According to B3LYP-D4/C-PCM with no outer waters, the neutral complex [NiF₂(H₂O)₄] in water (S = 1 state in an octahedral environment) has a bond distance between Ni and F of 1.972 Å and a Ni–O(water) bond distance of 2.135 Å.